DFT results

bare Si(001)-2×1, band of the symmetric Si-Cl stretch of Cl bonded to Si (one mode per cell) at the reacting site after the step SiH2Cl2(g) → SiHCl2* + H* (at the two atoms of one dimer (bare Ge and bare Ge)), in-plane cell area of 2.4 nm² / PBEsol (remark: the product may have lower forms) / harmonic wavenumber 511 cm-1
hydroxylated α-cristobalite SiO2(101) (single silanols, 4.9 OH/nm²), band of the bend of OH bonded to Si (the lower in wavenumber of 2 such; one mode per cell) at the reacting site before the step O-H* + Hf(OMe)4 → O-Hf(OMe)3* + MeOH, in-plane cell area of 1.6 nm² / r2SCAN+rVV10 (remark: such values missed their lab check in r2SCAN+rVV10) / harmonic wavenumber 903 cm-1 / harmonic wavenumber with D in place of H 659 cm-1